Within r²SCAN on HSE06 geometries, a Ta_Hf-La_Hf pair in HfO2 (Pca21, #29) (charge +1, spin 1/2, about C1 symmetry, nucleus: Hf with 7 O at 2.02 to 2.24 Å, 2.09 Å from the atom with the most spin) (remark: a lower, rearranged state exists; the electron may be partly the host's own; the isotropic part lacks core polarization) is found to have an isotropic ¹⁷⁷Hf hyperfine coupling a of -21.7 MHz and an axial ¹⁷⁷Hf hyperfine coupling b (A∥ = a + 2b) of -0.82 MHz.